Calculations on triclinic VPt2S6 (P-1) with r2SCAN+rVV10 yield a V-projected spin moment magnitude from a calculation with spin-orbit coupling of 1.03 μ_B and a net spin magnetic moment including spin–orbit interaction of 1.00 μB per formula unit.

With DFT-r2SCAN, we obtain for YbPd3 (Pm-3m) an Yb-projected spin moment magnitude from a calculation with spin-orbit coupling of 0.51 μ_B.